Simulation summary

- a-In-Ga-O (cation ratio In:Ga = 1:5), O atom (bonded to 3 Ga; 2.83 Å from the defect) at an O vacancy holding two H (charge +2; as one H on metal and a hydroxyl; the missing O was bonded to 3 Ga; nearest metals Ga at 1.9 Å, Ga at 1.9 Å, Ga at 3.1 Å, Ga at 3.8 Å and Ga at 3.9 Å): r2SCAN (remark: such values missed their lab check; a learned potential made the glass) quadrupole coupling C_Q of ¹⁷O 3.82 MHz, field-gradient asymmetry η 0.58
- amorphous In-Ga-Zn-O (In:Ga:Zn = 1:3:6), O atom (bonded to 1 Ga and 2 Zn; 2.75 Å from the defect) at an O vacancy with one H 2.5 Å away (charge -1; as H on metal; the missing O was bonded to 1 Ga and 2 Zn; the metals nearest to the vacant site are Zn at 1.3 Å, Ga at 1.7 Å, Ga at 2.8 Å, Zn at 2.9 Å and Zn at 3.4 Å): r2SCAN (remark: such values missed their lab check; a learned potential made the glass; metals trap two of the electrons, and in HSE06 such forms are almost never as stable as charge +1) quadrupole coupling C_Q of ¹⁷O 5.33 MHz, field-gradient asymmetry η 0.12
- amorphous In-Ga-Zn-O (In:Ga:Zn = 1:1:4), O atom (bonded to 4 Zn; 3.47 Å from the defect) at an O vacancy (charge 0; the missing O was bonded to 3 Zn; nearest metals Zn at 1.6 Å, Zn at 1.7 Å, Zn at 2.1 Å, Zn at 3.0 Å and Zn at 3.0 Å): LAK on r2SCAN geometries (remark: such values missed their lab check; a learned potential made the glass) quadrupole coupling C_Q of ¹⁷O 1.53 MHz
- a-In-Zn-O (cation ratio In:Zn = 5:1), O atom (bonded to 1 In and 3 Zn; 2.82 Å from the defect) at an O vacancy holding one H (charge +1; as H on metal; the missing O was bonded to 3 In; nearest metals In at 2.0 Å, In at 2.0 Å, In at 2.2 Å, Zn at 3.3 Å and In at 3.6 Å): HSE06 on r2SCAN geometries (remark: such values missed their lab check; a learned potential made the glass) quadrupole coupling C_Q of ¹⁷O -2.49 MHz
- amorphous In-Ga-Zn oxide (In:Ga:Zn = 10:1:1), O atom (of a hydroxyl; neighbours In at 2.17 Å (which has 6 O), Ga at 2.28 Å (6 O), In at 2.35 Å (5 O); H at 0.979 Å; 0.98 Å from the defect) at interstitial H (charge -1; as a hydroxyl; nearest metals In at 2.5 Å, In at 2.7 Å, In at 2.8 Å, Ga at 2.8 Å and Ga at 2.9 Å): r2SCAN (remark: such values missed their lab check; a learned potential made the glass; it may ionize in a larger cell; metals trap two of the electrons, and in HSE06 such forms are almost never as stable as charge +1) quadrupole coupling C_Q of ¹⁷O -5.36 MHz, field-gradient asymmetry η 0.76
- a-Ga-Zn-O (cation ratio Ga:Zn = 1:2), O atom (bonded to 4 Zn; 3.68 Å from the defect) at an O vacancy holding one H (charge -1; as H on metal; the missing O was bonded to 1 Ga and 3 Zn; nearest metals Zn at 1.8 Å, Zn at 1.9 Å, Ga at 2.3 Å, Zn at 2.4 Å and Zn at 3.3 Å): LAK on r2SCAN geometries (remark: such values missed their lab check; a learned potential made the glass; metals trap two of the electrons, and in HSE06 such forms are almost never as stable as charge +1; includes a lasting rearrangement of the glass) quadrupole coupling C_Q of ¹⁷O 2.60 MHz
- amorphous Ga-Zn oxide (Ga:Zn = 2:1), O atom (bonded to 3 Ga; 3.75 Å from the defect) at interstitial H (charge +1; as a hydroxyl; nearest metals Zn at 2.3 Å, Ga at 2.4 Å, Ga at 2.9 Å, Zn at 3.0 Å and Ga at 3.1 Å): r2SCAN (remark: such values missed their lab check; a learned potential made the glass; includes a lasting rearrangement of the glass) quadrupole coupling C_Q of ¹⁷O 5.24 MHz, field-gradient asymmetry η 0.43
- a-In-Zn-O (cation ratio In:Zn = 1:1), O atom (bonded to 3 In; 3.25 Å from the defect) at interstitial H (charge -1; as H on metal; nearest metals Zn at 1.6 Å, Zn at 1.6 Å, In at 2.9 Å, In at 2.9 Å and In at 3.2 Å): HSE06 on r2SCAN geometries (remark: such values missed their lab check; a learned potential made the glass; usually not the lowest form at this charge; includes a lasting rearrangement of the glass) quadrupole coupling C_Q of ¹⁷O 5.69 MHz